Calculated properties

Compound & Space group & Case & Functional & Result \\
\hline
cubic Ta & #229 & P substituting for Ta at the unstable stacking fault for 1/2[1-11] slip on (110) & r2SCAN & Bader charge on P at the site closest to the fault plane -1.47 e; d_min(P–X) at the site nearest the fault plane, X = any neighboring atom 2.617 Å; Bader charge on P in the bulk-like region far from the fault -1.37 e; nearest-neighbor distance of P far from the fault 2.788 Å; relaxation volume at a bulk-like site far from the fault plane -5.7 Å^3 \\
IrSi & Pnma & interstitial P, most stable site, P takes a site of Si and pushes that atom out, P next to 6 Ir and 2 Si, host Si displaced off the lattice sites & r2SCAN & QTAIM atomic charge q(P) 0.10 e; QTAIM atomic basin volume of P 12.0 Å^3 \\
zinc-blende InP & F-43m & In on P's site, charge -2, atom: P with 4 In at 2.52 to 2.59 Å, 4.3 Å from the defect & r2SCAN & net Bader charge on P in the ground state -0.83 e; shift in the QTAIM atomic charge of P from its value in the defect-free crystal -0.01 e \\
zinc-blende GaP & #216 & H–Mg complex (H_i–Mg_Ga), charge 0, atom: P with 3 Ga at 2.32 to 2.34 Å and 1 Mg at 2.39 Å, 2.4 Å from the defect & r2SCAN & net Bader charge on P in the ground state -1.10 e; shift in the QTAIM atomic charge of P from its value in the defect-free crystal -0.30 e \\